DFT results

| Crystal | Space group | Functional | Result |
|---|---|---|---|
| CSi3 | #11 | PBEsol | crystallographic density Dx 2.657 g/cm^3; avg. NN distance rNN 2.012 Å; lattice constant a 5.771 Å; length of lattice vector b 3.519 Å; cell length c 5.926 Å; β angle of the conventional unit cell 90.87 degrees |
| Sc2AlBP4 | #8 | PBEsol | crystallographic density Dx 2.796 g/cm^3; avg. NN distance rNN 2.212 Å; lattice constant a 13.05 Å; length of lattice vector b 3.644 Å; cell length c 7.486 Å; β angle of the conventional unit cell 122.9 degrees |
| Al2B4P3N3 | #5 | r2SCAN | crystallographic density Dx 3.072 g/cm^3; avg. NN distance rNN 1.733 Å; lattice constant a 4.133 Å; length of lattice vector b 14.81 Å; cell length c 4.129 Å; β angle of the conventional unit cell 96.81 degrees |
| HfZr2SnO8 | #82 | PBEsol | crystallographic density Dx 7.543 g/cm^3; avg. NN distance rNN 2.032 Å; lattice constant a 5.065 Å; cell length c 10.43 Å; mean separation ⟨d⟩ between hafnium and its 4 closest neighbors 2.076 Å; mean separation ⟨d⟩ between tin and its 4 closest neighbors 1.981 Å |